First-principles data

Compound & Symmetry & Theory & Result \\
\hline
NbNi4P16 & C2/c & r²SCAN+rVV10 & current spin polarization P (majority minus minority) 0.00 %; r.m.s. velocity on the Fermi surface 2.31 10⁵ m/s; minimum plasma energy ħω_p over all directions 1.24 eV; resistivity–mean free path product 45.3 10⁻¹⁶ Ω m²; resistivity times electron mean free path along the axis where the product is smallest 33.4 10⁻¹⁶ Ω m²; highest ρλ among the transport axes 70.4 10⁻¹⁶ Ω m² \\
orthorhombic AuGe & Pmma & r2SCAN & current spin polarization P (majority minus minority) 0.00 %; minimum plasma energy ħω_p over all directions 1.06 eV; maximum plasma frequency over all directions 4.64 eV; resistivity–mean free path product 32.5 10⁻¹⁶ Ω m²; resistivity times electron mean free path along the axis where the product is smallest 19.3 10⁻¹⁶ Ω m²; highest ρλ among the transport axes 260.1 10⁻¹⁶ Ω m² \\
cubic Lu$_3$Pd$_8$Sb$_4$ & Fm$\bar{3}$m & r2SCAN & current spin polarization P (majority minus minority) 0.00 %; minimum plasma energy ħω_p over all directions 2.64 eV; maximum plasma frequency over all directions 2.64 eV; resistivity–mean free path product 25.6 10⁻¹⁶ Ω m²; resistivity times electron mean free path along the axis where the product is smallest 25.6 10⁻¹⁶ Ω m²; highest ρλ among the transport axes 25.6 10⁻¹⁶ Ω m² \\
rhombohedral C$_2$HfTa & R$\bar{3}$m & r2SCAN & current spin polarization P (majority minus minority) 0.00 %; minimum plasma energy ħω_p over all directions 6.31 eV; maximum plasma frequency over all directions 6.66 eV; resistivity–mean free path product 10.2 10⁻¹⁶ Ω m²; resistivity times electron mean free path along the axis where the product is smallest 9.5 10⁻¹⁶ Ω m²; highest ρλ among the transport axes 10.6 10⁻¹⁶ Ω m² \\
tetragonal Ba$_3$KO$_{12}$Ta$_2$Ti$_2$ & P$\bar{4}$m2 & r2SCAN & current spin polarization P (majority minus minority) 0.00 %; minimum plasma energy ħω_p over all directions 2.47 eV; maximum plasma frequency over all directions 2.47 eV; resistivity–mean free path product 31.0 10⁻¹⁶ Ω m²; resistivity times electron mean free path along the axis where the product is smallest 31.0 10⁻¹⁶ Ω m²; highest ρλ among the transport axes 31.0 10⁻¹⁶ Ω m² \\